First-principles data

TlCsF$_{3}$ in Fm$\bar{3}$m; DFT-LDA; electron band mass: 0.51 m_0